First-principles data

MgO$_4$Sn$_3$, neutral Mg-site vacancy (V$_\text{Mg}$) in a sheet, 32-site supercell, all Δμ = 0 relative to the elemental phases; LAK (remark: doubtful: it includes the strain energy of another functional's geometry); E$_f$ 4.91 eV
Al$_5$In (space group P4/mmm, #123), neutral Al-site vacancy (V$_\text{Al}$) (site 3 of 3), 54-atom supercell, In-rich conditions; HSE06 (remark: doubtful: it includes the strain energy of another functional's geometry); E$_f$ 0.29 eV